[HSE06@PBE] AlBN2 (Cm, no. 8), (010) surface plane, 4.1 Å thick layer: calculated E_gap = 2.6 eV
[PBEsol] Ge3O8Zr (P2/m, no. 10): calculated E_gap = 1.4 eV
[PBE] lautite (AsCuS) (Pnma, no. 62), (010) surface plane, 7.5 Å thick layer: calculated E_gap = 0.0 eV
[vdW-DF-cx] Mn2P2As3Cl3 (P31m): calculated E_gap = 0.0 eV
[r²SCAN] Al3NPAs (P3m1), (11-20) surface, 3.7 Å film: calculated E_gap = 2.1 eV
[GW (G₀W₀@PBE)] ZrTi3O8 (I-42m): calculated E_gap = 4.0 eV
[PBE] B6La (Pm-3m, no. 221), (111) surface plane, 9.5 Å thick layer: calculated E_gap = 0.0 eV
[HSE06@PBE] K4HfCS6 (Imm2), (010) surface, 11.3 Å film: calculated E_gap = 2.8 eV
[GLLB-SC] chalcopyrite CuGaSe2: calculated E_gap = 1.0 eV [observed: band gap = 1.68 eV (chalcopyrite, 300 K)]
[PBE] Na2NbO6Ta (R-3, no. 148): calculated E_gap = 2.3 eV
[HSE06] In2AlP3 (P3m1): calculated E_gap = 1.9 eV
[PBE] TiGe2 (Immm), (010) surface, 5.3 Å film: calculated E_gap = 0.0 eV [observed: bulk TiGe2 (Fddd): band gap = 0 eV (metallic, no gap)]